Q: What does r²SCAN give for Cu on Ru's site at the coherent twin boundary on (10-11) in hexagonal Ru (ruthenium metal) [No. 194]?
A: The Cu Bader charge, tighter site in the fault plane is 0.03 e, the Cu nearest-neighbour distance at the tighter fault-plane site is 2.536 Å, the Bader charge of Cu far from the fault is 0.07 e, the dNN(Cu) far from the fault is 2.652 Å and the defect relaxation volume away from the fault, in the bulk-like region is -1.2 Å^3.

Q: What does r²SCAN give for interstitially incorporated Cu in amorphous LaAlO3 (charge +1, mean over cells) (remark: a learned potential made the glass)?
A: The Bader charge of Cu at the highest-energy point of the migration path is 0.61 e, the total spin moment at the transition state (TS) of the hop is 0 μB, the NN distance of Cu (migration transition state, TS) is 1.82 Å and the network deformation energy of the glass in the activated state of the diffusion hop is 1.90 eV.

Task: estimate the r2SCAN on r2SCAN+rVV10 geometries result for a surface Cu atom (bonded to 9 Cu, and to O of the adsorbate; 0.1 Å above the adsorbate-free surface's top heavy atom; one of 6 alike) beside intact adsorbed RuO4 on bare Cu(111) (coverage 1.14 per nm²).
Answer: ground-state QTAIM charge of Cu 0.21 e and final-state partial charge on Cu from Bader analysis, including the charge of the core hole 0.70 e

Q: What does r2SCAN+rVV10 give for a lone copper (Cu) atom on free-standing pristine monolayer 1H-WSe2, lattice stretched 6% in both in-plane directions (where it lands)?
A: The Bader effective charge of Cu, positive for electron loss is 0.44 e, the d_min(Cu–Se) is 2.35 Å and the d_min(Cu–W) is 2.63 Å.

Task: estimate the r²SCAN result for Cu at an Ru site in a-Ru50Ta50 (mean over sites) (remark: a learned potential made the glass).
Answer: Bader effective charge of Cu, positive for electron loss -0.44 e, V_Bader(Cu) 12.7 Å^3, magnetic moment per Cu atom 0.0 μB and nearest-neighbor distance of Cu 2.51 Å

Task: estimate the r²SCAN result for interstitially incorporated Cu in amorphous Zn2SiO4 (charge +2, mean over cells) (remark: a learned potential made the glass).
Answer: Bader charge of Cu at the highest-energy point of the migration path 1.10 e, total spin moment at the transition state (TS) of the hop 1 μB, NN distance of Cu (migration transition state, TS) 1.85 Å and network deformation energy of the glass in the activated state of the diffusion hop 3.62 eV

Task: estimate the r²SCAN result for an interstitial Cu in fluorinated silica glass (SiOF) containing 7% F (charge +1, mean over cells' lowest sites) (remark: the glass is a bond-switching model).
Answer: Bader effective charge of Cu, positive for electron loss 0.73 e and M_tot 0 μB

Task: estimate the r²SCAN result for substitutional Cu on the Ta site (Cu(Ta)) in tetragonal N3 Ta4 [No. 139] (an ordered alloy, the lowest of the inequivalent sites).
Answer: QTAIM atomic charge q(Cu) 0.16 e, μ(Cu) 0.0 μB, relaxation volume -0.8 Å^3, d_min(Cu-N) 2.31 Å and d_min(Cu-Ta) 2.65 Å

Task: estimate the r²SCAN result for substitutional Cu on the N site (Cu(N)) in tetragonal W2N (ditungsten nitride) [No. 141].
Answer: QTAIM atomic charge q(Cu) -0.96 e, μ(Cu) 0.0 μB, relaxation volume 11.4 Å^3, d_min(Cu-W) 2.32 Å and d_min(Cu-N) 2.97 Å

Task: estimate the r²SCAN result for Cu on Nb's site at the coherent twin boundary on (112) in cubic Nb (niobium metal) [No. 229] (after sliding sideways from the ideal structure).
Answer: Q_Bader(Cu), site nearest the fault plane -0.86 e, nearest-neighbour distance of Cu at the site closest to the fault plane 2.789 Å, Bader charge of Cu far from the fault -0.87 e, dNN(Cu) far from the fault 2.831 Å and defect relaxation volume away from the fault, in the bulk-like region -6.0 Å^3

Q: What does r²SCAN give for interstitially incorporated Cu in amorphous MgSiO3 (charge -1, mean over cells' lowest sites) (remark: a learned potential made the glass)?
A: The Bader effective charge of Cu, positive for electron loss is -0.28 e and the M_tot is 0 μB.

Q: What does r²SCAN give for interstitially incorporated Cu in amorphous Si4O5N2 (charge 0, mean over cells) (remark: a learned potential made the glass; charge or spin leaves the guest in some cells)?
A: The Bader atomic charge of Cu at the migration starting point is 0.58 e, the net magnetic moment (spin) before the hop is 1 μB, the shortest interatomic distance to Cu in the initial state of migration is 1.83 Å and the strain energy of the amorphous host at the initial state of the hop is 2.77 eV.

Task: estimate the r2SCAN (VASP) result for interstitial Cu at the extrinsic stacking fault on (111) in cubic GaAs (gallium(III) arsenide) [No. 216] (charge +1).
Answer: Cu Bader charge (most energetically favorable site at or next to the fault plane) 0.2 e, minimum Cu–As separation for the most stable site at or adjacent to the fault 2.408 Å, Bader charge of Cu far from the fault 0.3 e and shortest Cu–As bond length far from the fault 2.491 Å

Task: estimate the r2SCAN+rVV10 result for one Cu adatom on 4% biaxially tensile-strained free-standing monolayer 1H-MoS2 with two S vacancies, one on each face, as near as they can be (where it lands).
Answer: Bader effective charge of Cu, positive for electron loss 0.04 e, m_Hirshfeld(Cu) 0.06 μB, M_tot 1 μB and d_min(Cu–Mo) 2.58 Å

Q: What does r²SCAN give for an interstitial Cu atom in borosilicate glass with a B:Si ratio of 4:15 (charge +1, mean over cells) (remark: the glass is a bond-switching model)?
A: The Bader atomic charge of Cu at the migration starting point is 0.74 e, the net magnetic moment (spin) before the hop is 0 μB, the shortest interatomic distance to Cu in the initial state of migration is 1.89 Å and the strain energy of the amorphous host at the initial state of the hop is 0.61 eV.

Q: What does r²SCAN give for interstitially incorporated Cu in amorphous MgAl2O4 (charge +1, mean over cells) (remark: a learned potential made the glass)?
A: The Bader atomic charge of Cu at the migration starting point is 0.63 e, the net magnetic moment (spin) before the hop is 0 μB, the shortest interatomic distance to Cu in the initial state of migration is 1.90 Å and the strain energy of the amorphous host at the initial state of the hop is 0.68 eV.

Task: estimate the r²SCAN result for Cu diffusion by exchange with a vacancy in cubic TaC (tantalum monocarbide) [No. 225] (on Ta's site, paired with a vacancy of Ta).
Answer: QB(Cu, TS) from Bader charge analysis 0.50 e, transition-state copper magnetic moment 0.0 μB, transition-state relaxation volume 4.5 Å^3 and nearest copper-carbon distance at the transition state 1.96 Å

Q: What does r²SCAN give for an extra Cu atom in amorphous SiO2 with one OH group per six Si (charge -1, mean over cells' lowest sites) (remark: the glass is a bond-switching model)?
A: The Bader effective charge of Cu, positive for electron loss is 0.48 e and the M_tot is 0 μB.

Q: What does r²SCAN give for interstitially incorporated Cu in amorphous Hf2Si2O5N2 (charge +1, mean over cells) (remark: a learned potential made the glass)?
A: The Bader atomic charge of Cu at the migration starting point is 0.60 e, the net magnetic moment (spin) before the hop is 0 μB, the shortest interatomic distance to Cu in the initial state of migration is 1.90 Å and the strain energy of the amorphous host at the initial state of the hop is 0.71 eV.

Task: estimate the r²SCAN result for interstitially incorporated Cu in amorphous Al2SiO5 (charge +1, mean over cells) (remark: a learned potential made the glass).
Answer: Bader charge of Cu at the highest-energy point of the migration path 0.69 e, total spin moment at the transition state (TS) of the hop 0 μB, NN distance of Cu (migration transition state, TS) 1.96 Å and network deformation energy of the glass in the activated state of the diffusion hop 1.11 eV